Simulation summary

Formula & Symmetry & Method & Result \\
\hline
Na$_9$Sn$_4$ & P6$_3$/mmc, No. 194 & r2SCAN meta-GGA & DOS at the Fermi level (SOC included) 0.30 per eV per atom \\
RuSb$_2$Te & Immm, No. 71 & r2SCAN+rVV10 & DOS at the Fermi level (SOC included) 0.06 per eV per atom \\
HfVN & P4/nmm, No. 129 & r2SCAN meta-GGA & DOS at the Fermi level (SOC included) 0.33 per eV per atom; cohesive energy per atom with spin-orbit coupling (SOC) 6.51 eV atom⁻¹ \\
Ca2Au5Si & I4mm & r2SCAN meta-GGA & DOS at the Fermi level (SOC included) 0.30 per eV per atom \\
CaAuGa$_3$ & Cmcm, No. 63 & r2SCAN meta-GGA & DOS at the Fermi level (SOC included) 0.31 per eV per atom \\
MnIr$_8$ & I4/mmm, No. 139 & r2SCAN meta-GGA & DOS at the Fermi level (SOC included) 0.78 per eV per atom; cohesive energy per atom with spin-orbit coupling (SOC) 6.15 eV atom⁻¹ \\
U3Bi4 & I-43d & r2SCAN+rVV10 & DOS at the Fermi level (SOC included) 0.82 per eV per atom \\
La$_8$SnBi$_4$Te$_3$ & R-3m, No. 166 & r2SCAN+rVV10 & DOS at the Fermi level (SOC included) 0.35 per eV per atom \\
La$_5$As$_4$Te & C2/m, No. 12 & r2SCAN+rVV10 & DOS at the Fermi level (SOC included) 0.25 per eV per atom \\
La$_3$CTe$_2$ & C2/c, No. 15 & r2SCAN+rVV10 & DOS at the Fermi level (SOC included) 0.43 per eV per atom \\
Ca3Pt7Zn2 & R-3m & r2SCAN meta-GGA & DOS at the Fermi level (SOC included) 0.55 per eV per atom; cohesive energy per atom with spin-orbit coupling (SOC) 4.65 eV atom⁻¹ \\
Sr$_2$Rh$_3$PdSb$_4$ & P-4m2, No. 115 & r2SCAN meta-GGA & DOS at the Fermi level (SOC included) 0.51 per eV per atom \\
YRhPtZn & F-43m, No. 216 & r2SCAN meta-GGA & DOS at the Fermi level (SOC included) 0.44 per eV per atom; cohesive energy per atom with spin-orbit coupling (SOC) 4.74 eV atom⁻¹ \\
YHf3Ir2 & Pmc21 & r2SCAN meta-GGA & DOS at the Fermi level (SOC included) 0.76 per eV per atom; cohesive energy per atom with spin-orbit coupling (SOC) 6.64 eV atom⁻¹ \\
Sc$_3$Mn$_2$PtGe$_3$ & Amm2, No. 38 & r2SCAN meta-GGA & DOS at the Fermi level (SOC included) 0.38 per eV per atom \\
Bi$_2$In$_3$S$_7$ & Cmc2$_1$, No. 36 & r2SCAN+rVV10 & DOS at the Fermi level (SOC included) 0.30 per eV per atom \\
Ca2Pt3Ge5 & Ibam & r2SCAN meta-GGA & DOS at the Fermi level (SOC included) 0.32 per eV per atom \\
Ba2HgBi2 & Cmc21 & r2SCAN+rVV10 & DOS at the Fermi level (SOC included) 0.02 per eV per atom \\
SrNiBi3 & Pmn21 & r2SCAN+rVV10 & DOS at the Fermi level (SOC included) 0.52 per eV per atom \\
Ba3Al2SnSi & Imm2 & r2SCAN meta-GGA & DOS at the Fermi level (SOC included) 0.36 per eV per atom \\
Y$_2$Au$_3$Al$_5$ & Ibam, No. 72 & r2SCAN meta-GGA & DOS at the Fermi level (SOC included) 0.35 per eV per atom \\
Nb$_3$IrN & Cmcm, No. 63 & r2SCAN meta-GGA & DOS at the Fermi level (SOC included) 0.71 per eV per atom; cohesive energy per atom with spin-orbit coupling (SOC) 6.86 eV atom⁻¹ \\
U$_3$Si$_2$ & P4/mbm, No. 127 & r2SCAN meta-GGA & DOS at the Fermi level (SOC included) 1.23 per eV per atom \\
Y6IrSi2 & P-62m & r2SCAN meta-GGA & DOS at the Fermi level (SOC included) 0.57 per eV per atom; cohesive energy per atom with spin-orbit coupling (SOC) 5.13 eV atom⁻¹ \\
ScHfSnC & P-6m2, No. 187 & r2SCAN meta-GGA & DOS at the Fermi level (SOC included) 0.29 per eV per atom \\
Am$_7$O$_{12}$ & R-3, No. 148 & r2SCAN meta-GGA & DOS at the Fermi level (SOC included) 0.55 per eV per atom \\
Y$_3$Ru$_2$Pt & P4/mmm, No. 123 & r2SCAN meta-GGA & DOS at the Fermi level (SOC included) 0.37 per eV per atom; cohesive energy per atom with spin-orbit coupling (SOC) 5.59 eV atom⁻¹ \\
Sc$_3$CBi & Pm-3m, No. 221 & r2SCAN meta-GGA & DOS at the Fermi level (SOC included) 0.63 per eV per atom \\
HfZrNiP & P2$_1$/m, No. 11 & r2SCAN meta-GGA & DOS at the Fermi level (SOC included) 0.64 per eV per atom; cohesive energy per atom with spin-orbit coupling (SOC) 5.94 eV atom⁻¹ \\
Ta$_8$Zn & I4/mmm, No. 139 & r2SCAN meta-GGA & DOS at the Fermi level (SOC included) 0.92 per eV per atom; cohesive energy per atom with spin-orbit coupling (SOC) 6.83 eV atom⁻¹ \\
Mg$_4$PtBi & C2/c, No. 15 & r2SCAN meta-GGA & DOS at the Fermi level (SOC included) 0.31 per eV per atom \\
TaRhPd & I4mm, No. 107 & r2SCAN meta-GGA & DOS at the Fermi level (SOC included) 0.50 per eV per atom \\